aqueous cleavage of the Si-Ge bond of Si(OSiH3)2(GeH3)-GeH3 (a cluster model of SiGe under its native oxide) by water, in neat water with 3 additional explicit waters, direct route without adduct formation by ωB97M-V/SMD//B3LYP-D4 (remark: this method missed its lab check) -> electronic energy of the entrance-channel complex relative to the separated-reactant asymptote -28.1 kJ/mol, electronic energy of the first transition state relative to the separated reactants (Si-O forms, Si-Ge breaks and H transfer) 30.5 kJ/mol, ΔE_elec(separated reactants → IM, bond cleaved, new group on the centre) -0.5 kJ/mol, electronic energy of TS2 (H transfer) relative to the separated reactants 3.1 kJ/mol, electronic energy ΔE of the product complex referenced to the free reactants -126.2 kJ/mol
zincite (zinc(II) oxide), H at an interstitial site (H_{i}), charge +1, C3v symmetry, local vibrational mode: the 3rd highest of 3, mostly of atoms other than the defect's H, in a phonon gap by PBEsol at r2SCAN's lattice (remark: its lab check passed, but had no case like this) -> mode frequency (harmonic) 331 cm^-1
gaseous SnH3(iPr), name: trihydrido(isopropyl)tin by binary-encounter-Bethe (BEB) theory on Hartree-Fock orbitals with an ωB97M-V threshold (remark: not checked against measurements) -> total electron impact ionisation cross-section at 70 eV 13.2 Å², total electron impact ionisation cross-section at 100 eV 12.6 Å², total electron impact ionisation cross-section at 200 eV 9.62 Å², total electron impact ionisation cross-section at 500 eV 5.48 Å², total electron impact ionisation cross-section at 1000 eV 3.28 Å²
sinoite (disilicon dinitride oxide), O vacancy (V_{O}), μ_tot(q = -1) = 1 μB, μ_tot(q = -2) = 0 μB by hybrid DFT (HSE06) (remark: a lower electronic state was found; such values missed their lab check) -> PL band width W(0 K) for hole capture by the -2 state 0.73 eV
gas-phase dissociative ionization e⁻ + TiF4(PMe3) → TiF4 + PMe3⁺ + 2 e⁻ by ωB97M-V//ωB97X-D3(BJ) (remark: not checked against measurements) -> thermochemical threshold at 0 K 8.43 eV
RuZrSi (space group P-62m), at the r2SCAN equilibrium geometry by LAK + Boltzmann transport with a constant mean free path (remark: the same calculation in r2SCAN missed its lab check; so anisotropic that a polycrystal's value can lie far from the mean) -> apparent carrier concentration from the magnitude of the mean Hall coefficient at 295 K 1.81 ×10²² cm⁻³, Hall-effect mobility at 295 K per nm of carrier mean free path 2.28 cm² V⁻¹ s⁻¹
Zr(OEt)4 adsorbed on α-cristobalite SiO2(101) with 4.9 single silanols per nm², associative (non-dissociative) adsorption at 0.61 nm⁻² by r2SCAN+rVV10 -> surface deformation energy 0.27 eV, adsorbate contribution to the deformation energy 0.54 eV, adsorbate-slab interaction energy, excluding deformation energies -2.34 eV, nonlocal dispersion contribution to the adsorption energy -0.61 eV
bulk HfF4 (space group C2/c), etch reaction HfF4(s) + PEt3(g) → HfF4(PEt3)(g) by HSE06-D3(BJ)//r2SCAN+rVV10 (remark: only r2SCAN+rVV10 has a lab check's verdict) -> overall reaction energy per atom removed 1.34 eV
OH-terminated α-Al2O3(0001) with a bridging-OH coverage of 15.3 per nm², reaction O-H* + O-SiH2I* → (O)2SiH2* + HI (later ligand exchange; following O-H* + SiH2I2 → O-SiH2I* + HI; the grafted Si is bonded to one O of the surface), periodic surface cell, 1.37 nm² by r2SCAN+rVV10 (remark: the saddle covers only part of the step) -> d(H–I) at the TS (bond formed) 2.81 Å, d(Si–O) at the TS (bond formed) 2.28 Å, d(O–H) at the TS (bond cleaved) 0.96 Å, d(Si–I) at the TS (bond cleaved) 2.56 Å, lower bound on the size of the imaginary frequency along the reaction coordinate at the TS 88 cm^-1
H2O adsorbed on bare Cu2O(111), coverage 0.81 per nm², intact by r2SCAN+rVV10 -> sum of the net atomic Bader charges over the adsorbate 0.07 e, vacuum level shift upon adsorption -0.42 eV
amorphous oxide of In and Zn in the atomic ratio 1:1, O atom (bonded to 3 In and 1 Zn; 3.29 Å from the defect) at interstitial H (charge -1; as a hydroxyl; nearest metals Zn at 2.4 Å, Zn at 2.6 Å, Zn at 2.7 Å, Zn at 2.7 Å and Zn at 2.9 Å) by DFT (r2SCAN) (remark: not checked against measurements; a learned potential made the glass; it may ionize in a larger cell; metals trap two of the electrons, and in HSE06 such forms are almost never as stable as charge +1; includes a lasting rearrangement of the glass; without the cell's charged background, about 0.2 eV higher per unit of positive charge; with the core hole its sign may differ) -> O 1s XPS binding energy shift (initial-state approximation) referenced to the mean of all O sites in the defect-free film 0.07 eV, O 1s binding energy shift without final-state effects, relative to the same atom in the absence of the defect -0.04 eV
zinc blende ZnO doped with Sc on 4.17% of cation sites, charge-compensated by cation vacancies on 2.08% of cation sites, relaxed lattice parameters and positions (zero stress), one Zn45Sc2O48 SQS, no configurational averaging by DFT (PBEsol) -> lattice parameter a 4.559 Å
Ni impurity diffusion in bulk bcc-W by DFT (PBEsol) (remark: the same calculation in r2SCAN missed its lab check) -> Q = E_f + E_m (E_f = 0 if no defect must form) 4.77 eV
single Mo atom on freestanding pristine monolayer 1T-ZrS2 by HSE06+rVV10 on r2SCAN+rVV10 geometries (remark: not checked against measurements) -> energy barrier for passing through the monolayer from the landing site 2.67 eV
one Co atom on suspended single-layer 1H-WSe2 with two adjacent Se2 double vacancies, each an empty column by HSE06+rVV10 on r2SCAN+rVV10 geometries (remark: not checked against measurements; assumes that the spin changes freely; leaving the opening costs more) -> energy barrier for passing through the monolayer from the landing site 1.26 eV
the reaction SiClOC(CH3)(CHC(CH3)(O))* → acac* + SiCl* on Ni/Si-terminated NiSi(111), acac: acetylacetonate by harmonic transition-state theory on rev-vdW-DF2 (remark: this method missed its lab check on barriers; the barrier may be too low, as DFT didn't follow the whole path) -> log10 of the forward rate coefficient in s⁻¹ at 200 °C 7.7, log10 of the forward rate coefficient in s⁻¹ at 300 °C 8.8, log10 of the forward rate coefficient in s⁻¹ at 400 °C 9.6, log10 of the reverse rate constant in s⁻¹ at 300 °C, per site at unit coverages 3.3